Calculated properties

monoclinic HfO₂, S_O-Ti_Hf associate, charge -2, spin 1, on the O site with 3 Hf at a mean 2.08 Å, about C1 symmetry, nucleus: O with 3 Hf at 2.10 to 2.19 Å and 1 Ti at 2.28 Å, 2.28 Å from the atom with the most spin
functional: HSE06
¹⁷O A-tensor eigenvalue of smallest magnitude: 0.72 MHz
principal component of A(¹⁷O) with the second-largest magnitude: 1.90 MHz
largest-magnitude principal value of the ¹⁷O hyperfine tensor: 3.00 MHz
core correction A1c to the ¹⁷O Fermi-contact hyperfine coupling: 0.02 MHz

layered hexagonal (held flat) Al0.75Sc0.25N with Be on 8.33% of the cation sites and O on 8.33% of the anion sites, stress-free, one quasi-random Al32Sc12Be4N44O4 cell
functional: HSE06 on r²SCAN+rVV10 geometries
remark: not checked against measurements
VBM relative to wurtzite, aligned at the anions: 1.21 eV
conduction band minimum relative to that of the wurtzite phase, anion-aligned: -0.35 eV

α-quartz SiO₂(0001) with 9.7 geminal silanols per nm², gain peak (mostly the bend of OH bonded to Hf and Si) in the infrared difference spectrum (after less before, reacting groups only, field normal to the surface, 20 cm-1 line width) of the step O-H* + HfCl4 → O-HfCl3* + HCl, in-plane cell area of 1.4 nm²
functional: r²SCAN+rVV10
remark: such values missed their lab check in r2SCAN+rVV10; the product may have lower forms
wave number (harmonic): 1187 cm^-1

gas-phase dissociation Te(NEt2)(OH) → Te(NEt2) + OH
functional: B2GP-PLYP-D3(BJ)//ωB97X-D3(BJ)
remark: not checked against measurements
0 K bond dissociation energy: 2.66 eV

the reaction CH3CH(CH3)OH* → CH3CH(CH3)O* + H* on Mo(110) precovered with 5.3 Br per nm², 1.12 nm² cell
functional: harmonic transition-state theory on RPBE//rev-vdW-DF2
remark: the layer rearranges into a higher form than its reference, and a lower one may exist; may be too fast, as any rise to the separated fragments isn't counted; the reactant is unbound in this method, so this means little
log10 kf(200 °C) in s⁻¹: 9.6
log10 kf(300 °C) in s⁻¹: 10.3
log10 kf(400 °C) in s⁻¹: 10.7

an O vacancy near the interface of SiO2 on GaN(1-100), 4.5 Å into the amorphous SiO2 from interface 1, at a site bonded to 2 Si, Fermi level at the VBM of GaN, against O2 molecules
functional: HSE06
remark: one site in one model; not converged with the cell's size; not checked against measurements
E^f (q = +2): 3.52 eV

bare GaN (101̄0) substrate, surface Ga atom (bonded to 3 N, and to W of the adsorbate; level with the adsorbate-free surface's top heavy atom) beside intact adsorbed W(CO)6, coverage 1.01 × 10¹⁴ cm⁻²
functional: HSE06 ΔSCF on r²SCAN+rVV10 geometries
remark: its lab check passed, but had no case like this; its calibration, in a metal, may not carry over; at best metastable, as a reacted form is lower
EB(Ga 2p3/2) (adsorbate-free surface E_vac = 0, calibrated to one experimental line): 1122.55 eV

β-Ga₂O₃ (C2/m) containing P_Ga defects at 6.3×10²⁰ cm⁻³ (1.67% of all Ga sites), ordered array of neutral impurities, 4 nearest-neighbor O, pure host's r2SCAN lattice, local symmetry Cs, spin-orbit coupling neglected
functional: r2SCAN
remark: not checked against measurements
εF − εc: 1.204 eV

formation of ring-opened SiHN(C(CH₃)(NCH₃))(CH₃)* from cyclo[C(CH₃)N(CH₃)SiHN(CH₃)]* on Ni(111)
functional: RPBE//rev-vdW-DF2
remark: a lower path, on which other bonds change too, may exist
ETS − EIS, with the adsorbed reactant as initial state: 0.30 eV

Si₂Cl₆ adsorbed on a silicon-terminated Mo₃Si(110) slab precovered with 5.9 bromine atoms per nm², in-plane cell area 1.35 nm²
functional: rev-vdW-DF2
remark: this method missed its lab check on clean surfaces; it binds differently on the clean surface
change in adsorbate binding energy from the clean surface (positive = weakened, negative = strengthened): 0.25 eV

In-Ga-O in the amorphous phase (In:Ga at. ratio 1:2), O atom (bonded to 3 In and 1 Ga at 1.98 to 2.37 Å), defect-free quenched configuration #7
functional: r2SCAN
remark: such values missed their lab check; a learned potential made the glass
¹⁷O quadrupole coupling C_Q (eQV_zz/h): 3.23 MHz
EFG tensor asymmetry: 0.22

Ge dangling bond bonded to two Si atoms and one Ge atom near the interface between SiO₂ and fully relaxed Si₀.₇₅Ge₀.₂₅(001), 1.4 Å into the Si0.75Ge0.25 from interface 1, total charge 0, reaction: Ge• + H2O → Ge-OH + H
functional: r2SCAN
remark: one path at one site in one model; the released atom ends up bonded, not free; the products have a lower arrangement; not checked against measurements
final-state energy, EFS, with the bare neutral dangling bond and H₂O in the gas phase as the energy zero: 0.88 eV